Simulation summary

Formula & Case & Method & Remark & Result \\
\hline
an adlayer of CH on Ir(100) & 1.19 nm² cell & optB88-vdW//rev-vdW-DF2 & - & integral formation energy per adsorbate at 10.1 nm⁻², CH$_4$(g)/H$_2$(g) references 0.79 eV; integral formation energy per adsorbate at 11.8 nm⁻², CH$_4$(g)/H$_2$(g) references 0.96 eV; integral formation energy per adsorbate at 13.4 nm⁻², CH$_4$(g)/H$_2$(g) references 1.11 eV \\
adlayer of Me-amd on Al/Cu-terminated η2-CuAl(001) (axes b < c < a) & 1.23 nm² cell, Me-amd: N,N'-dimethylacetamidinate & RPBE//rev-vdW-DF2 & not checked against measurements & average formation energy per adsorbate at a coverage of 0.8 nm⁻², relative to gas-phase CH$_4$, NH$_3$ and H$_2$ 3.91 eV; average formation energy per adsorbate at a coverage of 1.6 nm⁻², relative to gas-phase CH$_4$, NH$_3$ and H$_2$ 4.14 eV; average formation energy per adsorbate at a coverage of 2.4 nm⁻², relative to gas-phase CH$_4$, NH$_3$ and H$_2$ 4.31 eV; average formation energy per adsorbate at a coverage of 3.2 nm⁻², relative to gas-phase CH$_4$, NH$_3$ and H$_2$ 4.68 eV; average formation energy per adsorbate at a coverage of 4.1 nm⁻², relative to gas-phase CH$_4$, NH$_3$ and H$_2$ 5.45 eV \\
NH$_2$ adlayer on Al-terminated Ni$_2$Al$_3$(10$\bar{1}$1) & simulation cell of 1.21 nm² in the surface plane & rev-vdW-DF2 & not checked against measurements & integral formation energy per adsorbate at 0.8 nm⁻², NH$_3$(g)/H$_2$(g) references -1.64 eV; integral formation energy per adsorbate at 4.1 nm⁻², NH$_3$(g)/H$_2$(g) references -1.36 eV; integral formation energy per adsorbate at 5.8 nm⁻², NH$_3$(g)/H$_2$(g) references -1.19 eV; integral formation energy per adsorbate at 8.3 nm⁻², NH$_3$(g)/H$_2$(g) references -1.08 eV; integral formation energy per adsorbate at 9.9 nm⁻², NH$_3$(g)/H$_2$(g) references -0.99 eV \\
SiCl overlayer on Ti$_5$Si$_3$(0001) with both Si and Ti exposed & simulation cell of 1.44 nm² in the surface plane & rev-vdW-DF2 & not checked against measurements; at best metastable in rev-vdW-DF2; lies above a mixture of thinner and denser layers in rev-vdW-DF2; the program warned about an electronic state & average formation energy per adsorbate at a coverage of 6.3 nm⁻², relative to gas-phase SiH$_4$, HCl and H$_2$ -1.49 eV \\